Simulation summary

Crystal, Symmetry, Case, Theory, Remark, Result
amorphous Ta2O5 with 4.7 OH per nm², -, "reaction [C2H5O]* + HfCl4 → Cl* + [C2H5O]HfCl3 at a full inhibitor layer of ethanol (bound by EtOH + OH* → C2H5O* + H2O; 4.7 per nm²), 1.27 nm² cell, gas at 10 Pa", transition-state theory on rev-vdW-DF2//r2SCAN+rVV10, "not checked against measurements; from a constrained structure, not a true saddle; in the adsorbed product the ligand only bridges to the surface; one patch of a glass that a learned potential made; the products lie above the transition state; the slab has a lower form; the top may be a constrained point on the way into the layer; with estimated vibrations", "log10 of the net rate per site in s⁻¹, ignoring competing reactions (150 °C) -0.3; log10 of the net rate per site in s⁻¹, ignoring competing reactions (250 °C) -0.3; log10 of the net rate per site in s⁻¹, ignoring competing reactions (350 °C) -0.3"
isolated neutral H–W atom pair, -, "lowest electronic state obtained, classical binary collision, repulsive part of the potential only, energy in the centre-of-mass frame", scalar-relativistic Hartree-Fock, not checked against measurements, momentum-transfer cross section (at 100 eV) 1.21 Å²; momentum-transfer cross section (at 300 eV) 0.584 Å²; momentum-transfer cross section (at 1000 eV) 0.225 Å²; momentum-transfer cross section (at 3000 eV) 0.0833 Å²
"(Sc, P) co-doped anatase TiO₂ (1 Sc_Ti + 1 P_Ti in 8 f.u.)", -, "lowest-energy configuration found, relaxed to zero stress, space group Cm", DD-PBE0 on r2SCAN+rVV10 geometries, not checked against measurements, theoretical band gap 3.99 eV
the reaction CHCHCHCHCHCO* + O* → CCHCHCHCHCO* + OH* on Rh(111), -, -, harmonic transition-state theory on RPBE//rev-vdW-DF2, -, "log10 of the forward rate constant in s⁻¹ (200 °C, per site at unit coverages) -0.4; log10 of the forward rate constant in s⁻¹ (300 °C, per site at unit coverages) 2.0; log10 of the forward rate constant in s⁻¹ (400 °C, per site at unit coverages) 3.7; log10 of the backward rate constant in s⁻¹ (300 °C, per site at unit coverages) 2.4"
gaseous SiF3(SMe), -, name: trifluoro(methanethiolato)silane, PBE0-D3(BJ)//ωB97X-D3(BJ), not checked against measurements, vertical ionization energy 10.14 eV; adiabatic ionization energy 9.67 eV; adiabatic electron affinity (the anion is in loosely held pieces) 0.68 eV; anion vertical detachment energy (the anion is in loosely held pieces) 4.23 eV
substitutional Y on the Al site at the 180° domain wall lying in the (10-10) plane of wurtzite AlN, -, "zigzag IDB* held planar during migration, -2% biaxial strain normal to the polar axis, one defect in charge state 0 per 92 Å² of boundary", r2SCAN+rVV10, not checked against measurements, barrier for the wall to step through the defect (easier direction) 4.099 eV; barrier for the wall to step through the defect (harder direction) 4.142 eV; highest overall climb for the wall to pass the defect (easier direction) 4.226 eV; highest overall climb for the wall to pass the defect (harder direction) 4.274 eV; barrier for the same area of wall without the defect 3.814 eV
HfF4(100), -, "ligand transfer F* + TiCl4 → Cl* + TiFCl3, which hands Cl to a top Hf atom (originally bonded to 6 F), 1.52 nm² cell", r2SCAN+rVV10, this method missed its lab check on barriers; a higher saddle may lie on the way; a lower path may exist; the saddle may be that of another motion, "activation barrier (from the adsorbed state) 0.44 eV; transition-state energy (relative to the separated reactants) -0.60 eV; reverse barrier (from the adsorbed products) 0.08 eV; overall barrier (largest rise from any state to a later one, desorption included) 1.07 eV"
interstitial-type O defect near the boundary of non-crystalline HfO₂ on non-crystalline InGaZn₄O₇, -, "in amorphous HfO₂, 1.9 Å away from interface 1, relaxed coordination 2 × Hf + 1 × O in charge state +2 and 4 × Hf in charge state -2", HSE, one site in one model; a metastable level; this method missed its lab check, transition level above valence band of amorphous InGaZn4O7 (-1/-2) 1.40 eV; transition level below conduction band of amorphous InGaZn4O7 (-1/-2) 1.07 eV; transition level above valence band of amorphous HfO2 (-1/-2) 1.16 eV; transition level below conduction band of amorphous HfO2 (-1/-2) 4.39 eV
α-cristobalite SiO2(101) with 4.9 single silanols per nm², -, "etch step (*CH2)2(*O)SiF + HF(g) → (*CH2)2SiF2 + *OH (HF breaking the Si-O back bond; CH2 in place of two of the site's O neighbours), 1.63 nm² cell", r2SCAN+rVV10, not checked against measurements, adsorption energy before reaction (negative if bound) -0.70 eV; reaction energy (from the separated reactants to the product) -0.18 eV
interstitial H in amorphous Ga-Zn-O with an Ga/Zn atomic ratio of 1/2, -, model 6 (156 atoms/cell), HSE06 (relaxed in HSE06) + transition-state theory with r2SCAN prefactors, "a learned potential made the glass; the activation energy is too high, to judge by measurements; a lower path may be missing", "log10 of the defect's diffusivity in cm²/s (charge +1, at 100 °C) -17.2; log10 of the defect's diffusivity in cm²/s (charge +1, at 200 °C) -13.6; log10 of the defect's diffusivity in cm²/s (charge +1, at 300 °C) -11.3; log10 of the defect's diffusivity in cm²/s (charge +1, at 400 °C) -9.7"
a 5-layer stack of BN in Ab Bc Ab Ca Ab stacking, -, "sites lettered from the bottom, anions in capitals", optB86b-vdW, not checked against measurements, lattice constant (fixed at the lone layer's) 2.510 Å; interlayer binding energy (per interface) 25.54 meV/Å²; electrostatic potential step (vacuum above minus below) -6.7 mV; out-of-plane 2D polarization (positive upward) -0.059 pC/m
one In atom on a free-standing pristine ZrS₂ monolayer with the octahedral 1T structure, -, -, HSE06+rVV10 on r2SCAN+rVV10 geometries, the same calculation in r2SCAN+rVV10 missed its lab check, "binding energy (at its deepest site, against the free atom, positive if bound) 2.42 eV"
amorphous Al₂O₃ with 7.2 F/nm², -, "reaction Al* + 3 F* + 3 Ga(NMe2)3(g) → Al vacancy + Al(NMe2)3(g) + 3 GaF(NMe2)2(g) at a top Al atom (originally bonded to 2 O and 2 F), in-plane supercell area: 1.11 nm2", ωB97M-V//r2SCAN+rVV10, "r2SCAN+rVV10 missed its lab check on which materials etch; one patch of a glass that a learned potential made; the surface is metastable, as it has a lower form", overall reaction energy per atom removed 4.14 eV
one Ga atom on free-standing monolayer 1H-WS2 with a vacancy of one W and all its six S neighbours, -, -, r2SCAN+rVV10, this method missed its lab check; the empty opening is metastable, "binding energy (at its deepest site, against the free atom, positive if bound) 6.54 eV; energy relative to bulk Ga (at its deepest site) -3.51 eV; energy relative to an adatom on the pristine sheet (at its deepest site) -5.58 eV"
monoclinic HfO2, P21/c, "La on Hf's site next to a vacancy of O, on the O site with 3 Hf neighbours at a mean 2.08 Å, net spin 1 μB at charge 0 and 0 μB at charge -1", DD-r2SCAN + one-dimensional multiphonon theory with HSE06 coupling, "other routes probably dominate; such values missed their lab check badly, and real capture can be far faster", direct multiphonon capture cross-section at 300 K (electron capture at charge 0) 1.6e-17 cm²
clean (110) facet of Mo, -, "reaction MoO2Br2 → MoOBr2* + O*, 1.12 nm² periodic slab model", r2SCAN+rVV10, a structure isn't fully relaxed; an unconfirmed saddle, Bader charge of the reacting O atom at the transition state -1.16 e